Calculations on neutral aqueous hydrolysis of Si(CH3)(OH)2–NHSiH3 (a cluster mimicking SiCN) at the Si–N bond (extra explicit H2O: 3, medium: pure water, mechanism: associative) with ωB97M-V/SMD//B3LYP-D4 (remark: this method missed its lab check) yield an electronic complexation energy (reactant complex minus separated reactants) of -40.1 kJ mol⁻¹, an electronic energy of the first transition state (Si–O bond formation with hydrogen transfer) with respect to the isolated reactants of 40.6 kJ mol⁻¹, an E_elec rel. to isolated reactants (INT, adduct) of 35.4 kJ mol⁻¹, an electronic energy of TS2 (Si–N bond cleavage and 2 H transfers) relative to separated reactants of 40.8 kJ mol⁻¹ and a relative electronic energy of the product complex (separated reactants set to zero) of -70.5 kJ mol⁻¹.
Calculations on MoO2Cl2 adsorbed on a full inhibitor layer of aniline (bound by aniline → C6H6N* + ½ H2; 2.0 per nm²) on bare W(110) slab (10 Pa gas pressure, 1.48 nm² cell) with transition-state theory on r²SCAN+rVV10 (remark: not checked against measurements; with estimated vibrations) yield a log10(equilibrium coverage) of the molecularly adsorbed species at 400 °C, as a fraction of sites and with reactions neglected of 0.0.
With r2SCAN meta-GGA, we obtain for Rh in an interstitial position in silicon (charge-state-specific ground-state geometry) a lowest principal value of the force dipole tensor at defect charge q = 0 (positive when it dilates the crystal) of 0.4 eV, a P2 (q = 0), elastic dipole tensor eigenvalue with P1 ≤ P2 ≤ P3 (positive for expansion) of 1.8 eV and a largest eigenvalue of the defect force-dipole tensor at charge 0 (positive when the defect expands the lattice) of 4.2 eV.
Calculations on a primary knock-on oxygen atom in hafnium oxide (monoclinic baddeleyite, a < b < c, β = 99°, PKA site CN = 4 (Hf), N = 192 atoms, T = 0 K, recoil angle ≈ 3° to [001] and 50° to a bonded neighbor's direction, O atom 2.6 Å ahead at impact parameter 0.2 Å) with r²SCAN molecular dynamics (remark: not checked against measurements) yield a total formation energy of the relaxed defects left by a recoil of 20.6 eV of 5.34 eV.
Calculations on gaseous TaCl(NMe2) (name: chloro(dimethylamido)tantalum) with ωB97M-V//ωB97X-D3(BJ) (remark: a ground state's spin is unsure) yield a Ta(6s) character of the attached electron's orbital at the anion's equilibrium geometry of 62 %, a Ta(5d) character of the attached electron's orbital at the anion's equilibrium geometry of 29 %, a contribution from outside the free atoms' occupied shells to the extra electron's orbital in the optimised anion of 7 % and an rms radius of the added electron's orbital at the anion equilibrium geometry of 2.3 angstrom.
Calculations on Cr/1H-WS2 monolayer with one upper-face S monovacancy (one Cr atom, no substrate) (at the saddle point for penetration through the sheet) with r²SCAN+rVV10 yield a height relative to the layer mid-plane (negative below) of -0.19 angstrom, a net Bader charge of Cr of 0.76 e, a Hirshfeld-partitioned spin magnetization on Cr of 0.13 Bohr magnetons, a total magnetization of 0 Bohr magnetons, a shortest Cr–W interatomic distance of 2.25 angstrom and a shortest Cr–S interatomic distance of 2.29 angstrom.
With r²SCAN-D4//ωB97X-D3(BJ), we obtain for the gas-phase dissociative electron attachment e⁻ + Ru(CO)2(PF3) → Ru(CO)(PF3)⁻ + CO (remark: not checked against measurements) a 0 K thermochemical limit for the reaction of 0.25 eV.
Calculations on hafnium-doped wurtzite Al0.67Sc0.33N (6.25% of the cation sites) with 2.08% compensating cation vacancies (0 GPa, Al28Sc16Hf3N48 quasirandom supercell, single configuration) with r²SCAN+rVV10 yield an Al effective coordination number of 4.0, an average bond distance of Al to its bonded neighbors of 1.909 angstrom, a Sc effective coordination number of 4.0, an average bond distance of Sc to its bonded neighbors of 2.082 angstrom, a Hf effective coordination number of 4.2 and an average bond distance of Hf to its bonded neighbors of 2.067 angstrom.
With RPBE//rev-vdW-DF2, we obtain for HCHO adsorbed on Si-terminated NiSi2(111) (remark: the same calculation in rev-vdW-DF2 missed its lab check on binding energies) a ΔG of adsorption at 200 °C and a pressure of 10 Pa, harmonic adsorbate model of 0.41 eV, a ΔG of adsorption at 300 °C and a pressure of 10 Pa, harmonic adsorbate model of 0.67 eV and a ΔG of adsorption at 400 °C and a pressure of 10 Pa, harmonic adsorbate model of 0.93 eV.
Calculations on the reaction YCl3(py)* + 3 H* (on O) → Y vacancy holding 3 H + YCl3(py)(g) (py = pyridine) at a top Y atom (originally bonded to 5 O) on bare bixbyite-type Y2O3(111) (1.94 nm² surface cell) with r²SCAN+rVV10 (remark: not checked against measurements; a state may be metastable) yield a ΔE_des of the etch product of 5.59 eV.
Calculations on N on Ge's site next to interstitial O in diamond-cubic Ge (Fd-3m) (in its lowest form at each charge) with r2SCAN meta-GGA yield a defect relaxation volume for q = 0 of -5.4 Å^3, a biaxial strain coefficient of the defect formation energy ((001) plane, tensile positive), lowest value over all orientations, charge state 0 of 24 meV/%, a (dE_f/dε_∥)_max over orientations, (001) biaxial strain, tension positive, q = 0 of 46 meV/%, a minimum ∂E_form/∂ε over orientations, uniaxial tension along [110] with lateral relaxation, charge state 0 of -76 meV/% and a rate of change of the formation energy with uniaxial-stress tensile strain along [110], q = 0, highest value over orientations of 99 meV/%.
Calculations on the O atom (of those within 4 Å) whose 1s level changes most at an O vacancy holding two H (charge 0) in amorphous In-Ga-Zn oxide (In:Ga:Zn = 5:1:3) with HSE06 on r²SCAN geometries (remark: such values missed their lab check; a learned potential made the glass; some sites include a lasting rearrangement of the glass) yield a 4-site mean of the magnitude of C_Q = eQV_zz/h for O-17 of 3.01 MHz, a smallest magnitude of C_Q = e²qQ/h for ¹⁷O among 4 sites of 1.82 MHz, a maximum magnitude of the ¹⁷O quadrupolar coupling constant C_Q over 4 sites of 4.93 MHz and a SD (1σ) of abs(C_Q) for ¹⁷O over 4 sites of 1.46 MHz.
Calculations on H3PO4-assisted hydrolysis of the Si–N bond in the silicon nitride cluster model SiF3-NHSiH3 in aqueous solution (associative pathway, 3 additional explicit waters, etchant concentration 1 mol/L) with ωB97M-V/C-PCM//B3LYP-D4 (remark: this method missed its lab check; the change with temperature is unreliable; ωB97M-V's Si-N barriers are far below those from measured etch rates) yield a log10 of the pseudo-first-order Eyring rate constant per bond in s⁻¹ at 80 °C and 1 mol/L etchant of 3.1 and a log10 of the pseudo-first-order Eyring rate constant per bond in s⁻¹ at 160 °C and 1 mol/L etchant of 2.8.
With r2SCAN meta-GGA, we obtain for an O atom (bonded to 2 In and 2 Zn; 2.77 Å from the defect) at interstitial H (charge +1; as a hydroxyl; nearest metals Zn at 2.5 Å, Zn at 2.6 Å, In at 2.7 Å, In at 2.8 Å and Ga at 2.9 Å) in amorphous indium gallium zinc oxide with an atomic ratio of In:Ga:Zn = 1:1:2 (remark: such values missed their lab check; a learned potential made the glass; includes a lasting rearrangement of the glass) a ¹⁷O NMR quadrupolar coupling parameter C_Q of -3.11 MHz and an asymmetry ηQ of the quadrupole coupling tensor of 0.53.
With r²SCAN-D4//ωB97X-D3(BJ), we obtain for the gas-phase ion-pair formation e⁻ + IrCp(PMe3) → IrCp⁻ + PMe3⁺ + e⁻ (remark: not checked against measurements) a 0 K thermochemical limit for the reaction of 9.37 eV.
With ωB97M-V//ωB97X-D3(BJ), we obtain for gaseous SnMe(NH2) (name: amido(methyl)tin) (remark: not checked against measurements) an ionisation energy (vertical) of 8.31 eV, an adiabatic ionization potential of 8.01 eV, a VEA of 0.09 eV, an electron affinity (adiabatic) of 0.32 eV and a vertical detachment energy of the anion of 0.51 eV.
Calculations on thermal atomic layer deposition of Ru on Ru(0001) from Ru3(CO)12 and H2O, with Ru3(CO)12 dosed first (doses: 10 Pa for 2 s then 100 Pa for 10 s, with 5 s purges) with a mean-field microkinetic model on RPBE//rev-vdW-DF2 (worse than guessing on published processes) (remark: this model missed its lab check; the model has no sink for the precursor's carbon, so any that stays limits growth; unlimited, CVD-like growth from an endless supply of gas) yield a net growth per cycle of ruthenium at a deposition temperature of 100 °C of 1200 atoms/nm², a net growth per cycle of ruthenium at a deposition temperature of 200 °C of 140000 atoms/nm², a net growth per cycle of ruthenium at a deposition temperature of 300 °C of 150000 atoms/nm² and a net growth per cycle of ruthenium at a deposition temperature of 400 °C of 140000 atoms/nm².
With ωB97M-V//PBE0-D3(BJ), we obtain for the gas-phase reaction Mn(iPr-amd)2 + NH3 → Mn(NH2)(iPr-amd) + HiPr-amd (iPr-amd: N,N'-diisopropylacetamidinato) (remark: not checked against measurements) a ΔH_298K for the reaction of 93.8 kJ mol⁻¹, a reaction Gibbs free energy at 298 K and 1 bar of 77 kJ mol⁻¹, a reaction Gibbs free energy at 500 K and 1 bar of 64 kJ mol⁻¹ and a reaction Gibbs free energy at 700 K and 1 bar of 49 kJ mol⁻¹.
Calculations on Pt5CdP (No. 123) (at the r2SCAN equilibrium geometry) with PBEsol + Boltzmann transport with a constant mean free path (remark: the same calculation in r2SCAN missed its lab check) yield an effective carrier density derived from the magnitude of the averaged Hall coefficient at 295 K of 1.46 ×10²² cm⁻³ and a μH(295 K) per nm of mean free path of 2.81 cm²/Vs.
With r²SCAN+rVV10, we obtain for a free-standing (101) film of 8 cation layers cut from tetragonal (P42/nmc) Hf0.5Zr0.5O2 (indexed on a 3.6 × 3.6 × 5.2 Å cell, Hf and Zr in alternate planes, bare) (remark: the same calculation in HSE06 missed its lab check; the k-mesh can miss a band edge) an ionization energy from the bulk VBM averaged over both surfaces of 7.62 eV.
Calculations on the first intermediate in the aqueous cleavage of the Si-Si bond of Si(SiH3)F2-SiH3 (a cluster model of silicon) by HF2⁻ (3 further explicit waters, etchant at 1 mol/L, associative path; at this point: adduct) with ωB97M-V/SMD//B3LYP-D4 yield a Si(central)–Si(leaving) Wiberg index of 0.92, an intrinsic atomic orbital (IAO) charge on the Si center of 1.22 e and a leaving Si atom charge (IAO) of 0.32 e.
With r²SCAN+rVV10, we obtain for a rutile (TiO2)_12 cell with Sc occupying 3 of the Ti sites and 1 of the interstitial sites (most stable ordering identified (P1), optimized at zero stress, undistorted rutile axes labeled so that a ≤ b) (remark: not checked against measurements; the rutile cell can't hold a distortion that may lower it) a lattice parameter a of 4.700 angstrom, a lattice constant b of 4.816 angstrom, a unit-cell edge length c of 3.003 angstrom, a volume per formula unit of 33.97 Å^3 and a maximum absolute deviation of the lattice angles α, β, γ from 90° of 1.1 °.
With ωB97M-V/C-PCM//B3LYP-D4, we obtain for the wet-etch step in which aqueous F⁻ breaks the Si-O bond of the SiO2 cluster model Si(OH)3-OSiH3 (associative pathway, 3 additional explicit waters, etchant concentration 1 mol/L) (remark: this method missed its lab check) a Gibbs free energy of activation ΔG‡ at 25 °C for the greatest climb from the reactants or any previously reached minimum of 52.3 kJ mol⁻¹ and a log10 of the pseudo-first-order Eyring rate constant per bond in s⁻¹ at 25 °C and 1 mol/L etchant of 3.6.
Calculations on w-AlN:Yb with Yb at 16.7% of cation sites (0 GPa, Al40Yb8N48 quasirandom supercell, single configuration) with r²SCAN+rVV10 yield an Al effective coordination number of 4.0, an average bond distance of Al to its bonded neighbors of 1.904 angstrom, an Yb effective coordination number of 4.0, an average bond distance of Yb to its bonded neighbors of 2.168 angstrom, a N effective coordination number of 3.7 and an average bond distance of N to its bonded neighbors of 1.922 angstrom.